First-principles data

Task: estimate the ωB97M-V/SMD//B3LYP-D4 result for the second TS of Si-N bond scission by H3PO4 in aqueous solution (Si(NH2)3-NHSiH3 cluster model of silicon nitride) (3 further explicit waters, etchant at 1 mol/L, associative path; at this point: 2 H transfers).
Answer: WBI of the Si–N bond to the leaving group 0.75, central Si atomic charge (IAO) 1.72 e and IAO charge q(N) of the leaving atom -1.18 e

Task: estimate the ωB97M-V/SMD//B3LYP-D4 result for the second transition state in the aqueous cleavage of the Si-N bond of Si(NH2)3-N(SiH3)2 (a cluster model of silicon nitride) by F⁻ with NH4⁺ (3 further explicit waters, etchant at 1 mol/L, its parts already together, associative path; at this point: H transfer).
Answer: WBI of the Si–N bond to the leaving group 0.65, central Si atomic charge (IAO) 1.72 e and IAO charge q(N) of the leaving atom -1.33 e

Task: estimate the ωB97M-V/SMD//B3LYP-D4 result for the second TS of Si-N bond scission by H3PO4 in aqueous solution (Si(OH)3-N(SiH3)2 cluster model of silicon nitride) (3 further explicit waters, etchant at 1 mol/L, associative path; at this point: Si-N breaks).
Answer: WBI of the Si–N bond to the leaving group 0.21, central Si atomic charge (IAO) 1.88 e and IAO charge q(N) of the leaving atom -1.13 e

Q: What does ωB97M-V/SMD//B3LYP-D4 give for the first TS in the Si-N bond-breaking reaction of OH⁻(aq) with the SiCN model cluster Si(CH3)(OH)2-NHSiH3 (3 further explicit waters, etchant at 1 mol/L, associative path; at this point: Si-O forms)?
A: The WBI of the Si–N bond to the leaving group is 0.72, the central Si atomic charge (IAO) is 1.75 e, the IAO charge q(N) of the leaving atom is -1.18 e and the forming-bond Si–O Wiberg index is 0.18.

Task: estimate the ωB97M-V/SMD//B3LYP-D4 result for the first intermediate in the aqueous cleavage of the Si-N bond of Si(NH2)2F-NHSiH3 (a cluster model of silicon nitride) by acid hydrolysis with H3O⁺ (3 further explicit waters, etchant at 1 mol/L, associative path; at this point: adduct).
Answer: WBI of the Si–N bond to the leaving group 0.82, central Si atomic charge (IAO) 1.82 e, IAO charge q(N) of the leaving atom -1.17 e and new-bond Si–O Wiberg index 0.43

Task: estimate the ωB97M-V/SMD//B3LYP-D4 result for the third intermediate in the aqueous cleavage of the Si-N bond of Si(NH2)2(OH)-NHSiH3 (a cluster model of silicon nitride) by H2SO4 (3 further explicit waters, etchant at 1 mol/L, its parts already together, associative path; at this point: adduct).
Answer: WBI of the Si–N bond to the leaving group 0.79, central Si atomic charge (IAO) 1.79 e and IAO charge q(N) of the leaving atom -1.18 e

Task: estimate the ωB97M-V/SMD//B3LYP-D4 result for TS3 (Si–N bond cleavage by HF, Si nitride model cluster Si(OH)3-N(SiH3)2, aqueous phase) (3 further explicit waters, etchant at 1 mol/L, associative path; at this point: Si-N breaks).
Answer: WBI of the Si–N bond to the leaving group 0.22, central Si atomic charge (IAO) 1.93 e and IAO charge q(N) of the leaving atom -1.13 e

Task: estimate the ωB97M-V/SMD//B3LYP-D4 result for the fifth transition state in the aqueous cleavage of the Si-N bond of Si(NH2)2F-NHSiH3 (a cluster model of silicon nitride) by HF with acetic acid (3 further explicit waters, etchant at 1 mol/L, its parts already together, associative path; at this point: H transfer).
Answer: WBI of the Si–N bond to the leaving group 0.56, central Si atomic charge (IAO) 1.84 e and IAO charge q(N) of the leaving atom -1.10 e

Q: What does ωB97M-V/SMD//B3LYP-D4 give for the transition state in the aqueous cleavage of the Si-N bond of Si(OH)3-NHSiH3 (a cluster model of silicon nitride) by water (helped by F⁻) (3 further explicit waters, etchant at 1 mol/L, direct path with no adduct; at this point: Si-O forms, Si-N breaks and H transfer)?
A: The WBI of the Si–N bond to the leaving group is 0.20, the central Si atomic charge (IAO) is 1.84 e, the IAO charge q(N) of the leaving atom is -0.97 e and the forming-bond Si–O Wiberg index is 0.54.

Task: estimate the ωB97M-V/SMD//B3LYP-D4 result for the second transition state in the aqueous cleavage of the Si-N bond of Si(NHSiH3)F2-NHSiH3 (a cluster model of silicon nitride) by H3PO4 (3 further explicit waters, etchant at 1 mol/L, associative path; at this point: 2 H transfers).
Answer: WBI of the Si–N bond to the leaving group 0.64, central Si atomic charge (IAO) 1.89 e and IAO charge q(N) of the leaving atom -1.10 e

Q: What does ωB97M-V/SMD//B3LYP-D4 give for the first transition state in the aqueous cleavage of the Si-N bond of Si(NH2)2F-NHSiH3 (a cluster model of silicon nitride) by HF2⁻ with NH4⁺ (3 further explicit waters, etchant at 1 mol/L, its parts already together, associative path; at this point: Si-F forms)?
A: The WBI of the Si–N bond to the leaving group is 0.84, the central Si atomic charge (IAO) is 1.90 e, the IAO charge q(N) of the leaving atom is -1.20 e and the forming-bond Si–F Wiberg index is 0.05.

Task: estimate the ωB97M-V/SMD//B3LYP-D4 result for the second TS of Si-N bond scission by H2SO4 in aqueous solution (Si(NHSiH3)2(OH)-NHSiH3 cluster model of silicon nitride) (3 further explicit waters, etchant at 1 mol/L, its parts already together, associative path; at this point: H transfer).
Answer: WBI of the Si–N bond to the leaving group 0.42, central Si atomic charge (IAO) 1.75 e and IAO charge q(N) of the leaving atom -0.93 e